Calculated properties

Ge, point defect Co$_{\mathrm{Ge}}$, at the measured lattice, charge 0, spin 1/2, about C3v symmetry, nucleus: Ge with 1 Co at 2.38 Å and 3 Ge at 2.44 to 2.47 Å, 2.38 Å from the atom with the most spin, mean of 3 alike; HSE (remark: may be spin-contaminated); site spin magnetisation (Voronoi-cell integration): -0.120 electrons; N$_s$↑ − N$_s$↓ in the atom's PAW sphere: -0.005 electrons; atomic p spin population ρ$_p$ (PAW sphere): -0.091 electrons; integrated d spin density inside the atomic PAW sphere: 0.001 electrons
loss of one O atom from adsorbed HCHO to the surface, forming CH$_2$* and O*, on Al-terminated NiAl(100); rev-vdW-DF2; TS C···O distance (bond cleavage): 2.17 Å; rigid-slab imaginary frequency at the first-order saddle point, given as a positive number: 319 cm-1; net Bader charge of the adsorbate at the transition state: -2.10 e; zero-point energy correction to the forward activation energy: -0.09 eV
reaction Al(C2H5)3* → Al(C2H5)2* + C2H5* on Al-terminated γ-TiAl(110) precovered with 8.8 CH3 per nm², lateral cell area: 1.37 nm²; RPBE//rev-vdW-DF2 (remark: the layer has a lower arrangement that the search missed; the surface itself rearranges; the search may have missed a lower arrangement of the layer; may include a further rebuilding of the surface; the layer is metastable); saddle-point energy with respect to the gaseous reactant: 3.59 eV
amorphous indium gallium zinc oxide with an atomic ratio of In:Ga:Zn = 3:2:1, O atom (bonded to 1 In, 1 Ga and 1 Zn; 2.93 Å from the defect) at interstitial H (charge +1; as a hydroxyl; nearest metals Zn at 2.4 Å, In at 2.6 Å, Zn at 2.8 Å, Ga at 3.2 Å and Ga at 3.4 Å); LAK on r2SCAN geometries (remark: such values missed their lab check; a learned potential made the glass); ¹⁷O quadrupole coupling constant (C_Q): 4.77 MHz
α-cristobalite SiO$_2$(101) surface with 4.9 single silanol groups per nm², band of the bend of OH bonded to Si (the higher in wavenumber of 2 such; one mode per cell) at the reacting site before the step Hf-O-H* + AlMe3 → Hf-O-AlMe2* + CH4 (earlier: HfCl4 binds at O-H and loses Cl as HCl, then H2O replaces the grafted group's Cl with OH, releasing HCl (three times)), A$_{cell}$ = 1.6 nm²; rev-vdW-DF2 (remark: such values missed their lab check in r2SCAN+rVV10); vibrational frequency in the harmonic approximation: 1074 cm-1
rutile SnO$_2$, point defect Os$_{\mathrm{Sn}}$, total magnetic moment 1 μB for q = +3 and 0 μB for q = +2; HISS (remark: such values missed their lab check); vertical optical emission energy, conduction band to defect, charge +3 before capture: 2.80 eV; vertical excitation energy from the VBM to the defect level, initial charge state +3: 1.25 eV
gaseous MnF4, name: manganese tetrafluoride; binary-encounter-Bethe (BEB) theory on G0W0 levels//ωB97X-D3(BJ) (remark: not checked against measurements); total electron ionization cross section at 200 eV: 7.45 Å²; total electron ionization cross section at 500 eV: 5.10 Å²; total electron ionization cross section at 1000 eV: 3.30 Å²
product complex of the gas-phase ligand exchange Sb(N(CH3)2)3 + AlH3 → SbH(N(CH3)2)2 + AlH2(N(CH3)2), spin-zero state; PBE0-D3(BJ)//ωB97X-D3(BJ) (remark: not checked against measurements); H − H(separated reactants) at 298 K: -227.1 kJ mol⁻¹